Simulation summary

crystal & symmetry & case & method & remark & result \\
\hline
(010)-oriented EuIrSn$_2$ surface & No. 63 & 16.5 Å film & DFT-HSE06 & - & average DOS within approximately ±0.2 eV of the Fermi level 0.352 states/eV per atom; near-E$_F$ spin polarization 5.86 %; maximum atom-resolved spin moment 6.985 μ_B \\
Li$_2$S$_4$SbSc & No. 10 & - & TM & - & cell volume per atom 18.6 A^3/atom \\
juangodoyite C$_2$CuNa$_2$O$_6$ & - & - & DFT-HSE06 & - & computed HOMO-LUMO energy gap ΔE$_{HL}$ 3.740 eV; maximum atom-resolved spin moment 0.718 μ_B \\
(100)-oriented LaMgRhSi$_2$ surface & No. 119 & 10.3 Å film & HISS & - & computed band gap E$_g$ 0.00 eV \\
LaY2In6 & P6/mmm & neutral Y interstitial, 27-atom cell & mBEEF & - & average DOS within approximately ±0.4 eV of the Fermi level 0.518 states/eV per atom \\
In4GaNAs4 & I-4 & - & DFT-PBEsol & - & elastic tensor component C$_{44}$ 42.59 GPa; ν$_H$ 0.300; H$_V$ (empirical estimate) 4.783 GPa; longitudinal wave speed c$_L$ in a polycrystal 4.355 km s⁻¹; shear sound speed (polycrystalline) 2.329 km s⁻¹; Debye temperature derived from elastic moduli 268.6 K \\
O$_8$PVY$_2$ & No. 119 & sulfur substitutional on oxygen (S$_{\mathrm{O}}$) (next to 1 P), 1 in 24 & r2SCAN+D3(BJ)-ATM & - & computed width of the largest electronic gap close to E$_F$ 2.707 eV; computed HOMO-LUMO energy gap ΔE$_{HL}$ 2.707 eV \\
TlSe-type In$_{0.5}$Ga$_{0.5}$Te & No. 140 & antimony substitutional on indium (Sb$_{\mathrm{In}}$), 1 in 8 & DFT-PBEsol & doubtful: the cell's symmetry or starting geometry may have kept it from a lower structure & substitution energy E$_{sub}$ 1.26 eV \\